Simulation summary

r²SCAN+rVV10 predicts that the band of the Mo-O stretch of O bonded to Mo (the higher in wavenumber of 2 such; one mode per cell) at the reacting site after the step O-SiMe3* + MoO2Cl2 → O-MoO2Cl* + SiMe3Cl (earlier: SiMe3(NMe2) binds at O-H and loses NMe2 as HNMe2) on α-cristobalite SiO₂(101) slab bearing 4.9 single silanols (≡Si-OH) per square nanometer of surface (computational cell 1.6 nm² in area) (remark: the product may have lower forms) has a ⟨d⟩ of the stretching bonds of 1.674 angstrom, a Cartesian spring constant between the bonded atoms along the internuclear axis of 51.4 eV/Å² and a contribution of the assigned motion to the band of 68 %. LAK on r²SCAN geometries predicts that an O atom (bonded to 2 Ga and 1 Zn; 3.10 Å from the defect) at interstitial H (charge -1; as a hydroxyl; nearest metals Zn at 2.6 Å, Zn at 2.7 Å, Ga at 2.7 Å, In at 2.8 Å and Ga at 2.9 Å) in a-InGaZnO (In:Ga:Zn = 1:3:2) (remark: such values missed their lab check; a learned potential made the glass; metals trap two of the electrons, and in HSE06 such forms are almost never as stable as charge +1; the sign means little, as η is near 1) has a nuclear quadrupole coupling constant C_Q of ¹⁷O of 5.05 MHz. ωB97M-V/C-PCM//B3LYP-D4 gives Si-C cleavage by NH₂O⁻(aq) in SiF₃-CH₂SiH₃ (cluster model for SiC or SiCO) (microsolvated by 3 extra waters, 1 mol/L etchant, associative route) (remark: this method missed its lab check) a Gibbs free energy of the reactant complex relative to the separated reactants at 25 °C of 33.1 kJ mol⁻¹, a Gibbs free energy of the first intermediate (adduct) relative to the separated reactants at 25 °C of -56.9 kJ mol⁻¹, a free energy of the second transition state (formation of the Si–O bond) relative to the isolated reactants at 25 °C of -15.9 kJ mol⁻¹, a relative free energy at 25 °C of the adduct formed as the second intermediate, with the sum of the isolated reactants set to zero of -24.6 kJ mol⁻¹, a ΔG(TS3, 3 H transfers) vs. separated reactants at 25 °C of 13.3 kJ mol⁻¹ and a Gibbs free energy of the third intermediate (adduct) relative to the separated reactants at 25 °C of -33.3 kJ mol⁻¹. rev-vdW-DF2 with HSE06 band edges predicts that a Bi-for-Ga substitution (Bi_Ga) in zinc-blende GaP (F4̄3m) (chemical potentials referenced to the elemental phases) (remark: not checked against measurements) has a midgap formation energy of 2.94 eV and a q minimizing the formation energy E_f(q) at E_F = E_g/2 above the VBM of 0.00 e. r²SCAN predicts that Ar at an interstitial site (Arᵢ) in WN (Pm3̄m) (energetically most favorable site, Ar dislodges N and takes its place, 4 W and 9 N around Ar, host N moved off regular sites) has a q_Bader(Ar) of -0.20 e and a Bader atomic volume of argon of 13.7 Å³. HSE gives a Re-for-Si substitution (Re_Si) in 4H-SiC (4H polytype, charge 0, spin 1/2, on the hexagonal site of Si, about Cs symmetry, nucleus: Si with 4 C at 1.88 to 1.90 Å, 3.12 Å from the atom with the most spin, mean of 2 alike) (remark: a mean over unlike nuclei or directions; the isotropic part lacks core polarization) an isotropic ²⁹Si hyperfine parameter A_iso of -10.4 MHz and a silicon-29 dipolar hyperfine coupling constant (A∥ − A_iso)/2 of -1.33 MHz. GGA-PBEsol predicts that Ni diffusing interstitially in Cu₂O (Pn3̄m) (path: the lowest for long-range travel, charge +1) (remark: not checked against measurements) has a migration energy of 0.73 eV. PBEsol at r²SCAN's lattice predicts that a Si-for-As substitution adjacent to H at an interstitial site (Si_As–Hᵢ) in cubic BAs (F4̄3m) (charge 0, Cs symmetry, local vibrational mode: the highest of 9, mainly a stretch of B-H) (remark: rough, as the stretch pulls hard on its neighbours) has a harmonic frequency calculated in the 64-atom host supercell with one k-point of 2439 cm^-1. ωB97M-V/C-PCM//B3LYP-D4 with no outer waters gives the aqueous equilibrium [Hf(OH)4(H2O)2] + C3H7NO3 ⇌ [Hf(C3H6NO3)(OH)3(H2O)] + 2 H2O (ligand, in any protonation state: L-serinate) (remark: not checked against measurements, and ωB97M-V/SMD's mean absolute error on binding constants is 9.3 log units) a common logarithm of the reaction equilibrium constant at 25 °C of 5.5. HSE06+D3(BJ)//r²SCAN+rVV10 predicts that a 4-atom Fe cluster on monolayer h-BN (lowest form found, unreacted with the surface) (remark: the same calculation in r2SCAN+rVV10 missed its lab check) has an energy gain per atom on clustering of isolated adatoms (positive if clustering is favourable) of 1.20 eV, an average energy per atom needed to remove all atoms of the cluster from the surface to vacuum as free atoms of 1.24 eV and an energy to split into supported clusters of 2 and 2 atoms of 2.68 eV. r²SCAN predicts that an O atom (bonded to 2 In and 1 Zn; 3.64 Å from the defect) at an O vacancy holding one H (charge +1; as H on metal; the missing O was bonded to 1 In and 3 Zn; nearest metals Zn at 1.9 Å, Zn at 2.0 Å, In at 2.3 Å, Zn at 2.6 Å and Zn at 3.4 Å) in amorphous ternary oxide containing indium and zinc in a mole ratio of 1 to 2 (remark: not checked against measurements; a learned potential made the glass; without the cell's charged background, about 0.2 eV higher per unit of positive charge; with the core hole its sign may differ) has an initial-state O 1s core-level shift (CLS) from the mean O binding energy in the defect-free film of -0.49 eV and an initial-state O 1s core-level shift (CLS) from the same atom's binding energy in the pristine structure of 0.14 eV. r²SCAN+rVV10 with HSE06 band edges gives La on Hf's site in 1T-HfS2 (P-3m1) (with chemical potentials relative to the elements of 0 eV for La and 0 eV for Hf) (remark: not converged with the cell's size; not checked against measurements) a defect formation energy ΔH_D,q (q = +3, E_F = E_V) of 0.74 eV.